Computed values

Compound; System; Functional; Remark; Most stable charge state over the full EF range of the a-InGaZnO4 bandgap [e]
O vacancy with extra H and F, near the a-Al2O3/a-InGaZnO4 interface; 5.1 Å into the amorphous Al2O3 from interface 1; HISS; "one site in one model; shallow levels aren't counted"; 2
Hf_Ga point defect close to the interface of amorphous HfO2 on amorphous InGaZnO4; 3.3 Å into the amorphous InGaZnO4 from interface 1, at a site bonded to 4 O; r2SCAN; "one site in one model; shallow levels aren't counted"; 1